aqueous oxidation of the Si-Si bond of SiH(NH2)2-SiH3 (a cluster model of silicon-rich nitride) by HO2⁻, with 3 extra water molecules treated explicitly, 1 mol L⁻¹ etchant, oxidation via a multistep mechanism | DLPNO-CCSD(T)/CBS//B3LYP-D4 plus ωB97M-V/SMD solvation (remark: this method missed its lab check) | Gibbs energy of the reactant complex relative to the separated reactants (25 °C): 18.2 kJ/mol | Gibbs energy of the first transition state relative to the separated reactants (Si-O forms, 25 °C): 31.3 kJ/mol | Gibbs energy of the intermediate relative to the separated reactants (adduct, 25 °C): 4.5 kJ/mol | Gibbs energy of the second transition state relative to the separated reactants (Si-O forms, Si-Si breaks and O-O breaks, 25 °C): 22.5 kJ/mol | Gibbs energy of the product complex relative to the separated reactants (25 °C): -559.5 kJ/mol
the aqueous cleavage of the Si-H bond of Si(SiH3)3-H (a cluster model of silicon) by F⁻, 2 further explicit waters, etchant at 1 mol/L, associative path | r2SCAN-D4/SMD//B3LYP-D4 (remark: this method missed its lab check) | Gibbs energy of the reactant complex relative to the separated reactants (25 °C): 27.9 kJ/mol | Gibbs energy of the first transition state relative to the separated reactants (Si-F forms, 25 °C): 52.5 kJ/mol | Gibbs energy of the intermediate relative to the separated reactants (adduct, 25 °C): 42.5 kJ/mol | Gibbs energy of the second transition state relative to the separated reactants (Si-H breaks and H transfer, 25 °C): 92.0 kJ/mol | Gibbs energy of the product complex relative to the separated reactants (25 °C): -2.9 kJ/mol
the aqueous oxidation of the Si-H bond of Si(OH)3-H by H2O2 with HF, 3 further explicit waters, etchant at 1 mol/L, its parts already together, multistep oxidation | ωB97M-V/SMD//B3LYP-D4 (remark: this method missed its lab check) | Gibbs energy of the reactant complex relative to the separated reactants (25 °C): 19.8 kJ/mol | Gibbs energy of the first transition state relative to the separated reactants (Si-O forms and H transfer, 25 °C): 67.3 kJ/mol | Gibbs energy of the intermediate relative to the separated reactants (adduct, 25 °C): 65.7 kJ/mol | Gibbs energy of the second transition state relative to the separated reactants (H-O forms, Si-H breaks, O-O breaks and H transfer, 25 °C): 119.6 kJ/mol | Gibbs energy of the product complex relative to the separated reactants (25 °C): -462.2 kJ/mol
Si(OSiH$_3$)(SiH$_3$)$_2$-H + ClO⁻ reaction in water oxidizing the Si-H bond (cluster model of silicon's native oxide), with 3 extra water molecules treated explicitly, 1 mol L⁻¹ etchant, oxidation via a multistep mechanism | LC-ωPBE-D3(BJ)/SMD//B3LYP-D4 (remark: this method missed its lab check) | Gibbs energy of the reactant complex relative to the separated reactants (25 °C): 31.0 kJ/mol | Gibbs energy of the intermediate relative to the separated reactants (adduct, 25 °C): 28.3 kJ/mol | Gibbs energy of the second transition state relative to the separated reactants (H-O forms, Si-H breaks and O-Cl breaks, 25 °C): 84.6 kJ/mol | Gibbs energy of the product complex relative to the separated reactants (25 °C): -391.5 kJ/mol
aqueous cleavage of the Si-H bond of SiH2(CH3)-H (a cluster model of hydrogen-rich SiC or SiCO) by F⁻, associative pathway, 3 additional explicit waters, etchant concentration 1 mol/L | LC-ωPBE-D3(BJ)/SMD//B3LYP-D4 (remark: this method missed its lab check) | Gibbs energy of the reactant complex relative to the separated reactants (25 °C): 31.6 kJ/mol | Gibbs energy of the first transition state relative to the separated reactants (Si-F forms, 25 °C): 81.3 kJ/mol | Gibbs energy of the intermediate relative to the separated reactants (adduct, 25 °C): 73.8 kJ/mol | Gibbs energy of the second transition state relative to the separated reactants (Si-H breaks and H transfer, 25 °C): 113.7 kJ/mol | Gibbs energy of the product complex relative to the separated reactants (25 °C): -6.9 kJ/mol
the aqueous oxidation of the Ge-Ge bond of Ge(OH)2F-GeH3 (a cluster model of germanium) by peracetic acid, 3 further explicit waters, etchant at 1 mol/L, multistep oxidation | r2SCAN-D4/SMD//B3LYP-D4 (remark: this method missed its lab check) | Gibbs energy of the reactant complex relative to the separated reactants (25 °C): 14.5 kJ/mol | Gibbs energy of the first transition state relative to the separated reactants (Ge-O forms and 2 H transfers, 25 °C): 47.5 kJ/mol | Gibbs energy of the first intermediate relative to the separated reactants (adduct, 25 °C): 25.1 kJ/mol | Gibbs energy of the second transition state relative to the separated reactants (Ge-O forms, 25 °C): 46.9 kJ/mol | Gibbs energy of the second intermediate relative to the separated reactants (adduct, 25 °C): 33.6 kJ/mol | Gibbs energy of the third transition state relative to the separated reactants (Ge-O forms, Ge-Ge breaks and O-O breaks, 25 °C): 50.8 kJ/mol
the aqueous cleavage of the Si-N bond of SiF3-NHSi(CH3)3 (a cluster model of SiCN) by F⁻, 3 further explicit waters, etchant at 1 mol/L, associative path | ωB97M-V/C-PCM//B3LYP-D4 (remark: this method missed its lab check) | Gibbs energy of the reactant complex relative to the separated reactants (25 °C): 32.7 kJ/mol | Gibbs energy of the first transition state relative to the separated reactants (Si-F forms, 25 °C): 30.7 kJ/mol | Gibbs energy of the first intermediate relative to the separated reactants (adduct, 25 °C): -20.2 kJ/mol | Gibbs energy of the second transition state relative to the separated reactants (Si-O forms, 25 °C): 16.9 kJ/mol | Gibbs energy of the second intermediate relative to the separated reactants (adduct, 25 °C): 15.1 kJ/mol | Gibbs energy of the third transition state relative to the separated reactants (2 H transfers, 25 °C): 26.0 kJ/mol
the aqueous oxidation of the Si-H bond of SiH2(OH)-H by HO2⁻, 3 further explicit waters, etchant at 1 mol/L, multistep oxidation | LC-ωPBE-D3(BJ)/SMD//B3LYP-D4 (remark: this method missed its lab check) | Gibbs energy of the reactant complex relative to the separated reactants (25 °C): -6.2 kJ/mol | Gibbs energy of the first transition state relative to the separated reactants (Si-O forms, 25 °C): 24.6 kJ/mol | Gibbs energy of the intermediate relative to the separated reactants (adduct, 25 °C): -4.1 kJ/mol | Gibbs energy of the second transition state relative to the separated reactants (H-O forms, Si-H breaks, O-O breaks and H transfer, 25 °C): 76.6 kJ/mol | Gibbs energy of the product complex relative to the separated reactants (25 °C): -443.0 kJ/mol
OH⁻-induced splitting of Si(GeH$_3$)(OH)$_2$-GeH$_3$ (SiGe model cluster) at its Si–Ge bond under aqueous conditions, associative pathway, 2 additional explicit waters, etchant concentration 1 mol/L | ωB97M-V/C-PCM//B3LYP-D4 (remark: this method missed its lab check) | Gibbs energy of the reactant complex relative to the separated reactants (25 °C): -35.4 kJ/mol | Gibbs energy of the first transition state relative to the separated reactants (Si-O forms, 25 °C): 14.8 kJ/mol | Gibbs energy of the first intermediate relative to the separated reactants (adduct, 25 °C): -27.0 kJ/mol | Gibbs energy of the second intermediate relative to the separated reactants (with the bond broken and a new group on the center, 25 °C): -69.6 kJ/mol | Gibbs energy of the third transition state relative to the separated reactants (H transfer, 25 °C): -57.9 kJ/mol | Gibbs energy of the product complex relative to the separated reactants (25 °C): -121.6 kJ/mol
H$_3$PO$_4$ attack on a Si(OH)F$_2$-OSiH$_3$ cluster representing SiO$_2$ with Si–O bond rupture in aqueous medium, cluster-continuum, 1 added explicit waters, etchant at 1 M, addition–elimination via an adduct | ωB97M-V/C-PCM//B3LYP-D4 (remark: this method missed its lab check) | Gibbs energy of the reactant complex relative to the separated reactants (25 °C): 26.4 kJ/mol | Gibbs energy of the first intermediate relative to the separated reactants (adduct, 25 °C): 33.2 kJ/mol | Gibbs energy of the second intermediate relative to the separated reactants (adduct, 25 °C): 58.6 kJ/mol | Gibbs energy of the third transition state relative to the separated reactants (Si-O breaks, 25 °C): 59.9 kJ/mol | Gibbs energy of the product complex relative to the separated reactants (25 °C): 35.7 kJ/mol
wet-chemical scission of the organosilicate low-k model compound Si(CH$_3$)$_2$(OH)–OSi(OH)$_3$ at its Si–O bond by HF$_2$⁻ plus NH$_4$⁺ in aqueous medium, 1 M pre-complexed etchant, +3 explicit H2O, associative route | PBE0-D3(BJ)/SMD//B3LYP-D4 (remark: this method missed its lab check) | Gibbs energy of the reactant complex relative to the separated reactants (25 °C): -1.7 kJ/mol | Gibbs energy of the first transition state relative to the separated reactants (Si-F forms, 25 °C): 69.2 kJ/mol | Gibbs energy of the intermediate relative to the separated reactants (adduct, 25 °C): 60.3 kJ/mol | Gibbs energy of the second transition state relative to the separated reactants (Si-O breaks and H transfer, 25 °C): 64.9 kJ/mol | Gibbs energy of the product complex relative to the separated reactants (25 °C): 9.5 kJ/mol
HF attack on a Si(GeH$_3$)(OH)$_2$-GeH$_3$ cluster representing SiGe with Si–Ge bond rupture in aqueous medium, cluster-continuum, 1 added explicit waters, etchant at 1 M, addition–elimination via an adduct | ωB97M-V/SMD//B3LYP-D4 (remark: this method missed its lab check) | Gibbs energy of the reactant complex relative to the separated reactants (25 °C): 21.9 kJ/mol | Gibbs energy of the first transition state relative to the separated reactants (Si-F forms and 2 H transfers, 25 °C): 78.7 kJ/mol | Gibbs energy of the intermediate relative to the separated reactants (adduct, 25 °C): 52.4 kJ/mol | Gibbs energy of the second transition state relative to the separated reactants (Si-Ge breaks and H transfer, 25 °C): 71.7 kJ/mol | Gibbs energy of the product complex relative to the separated reactants (25 °C): -103.9 kJ/mol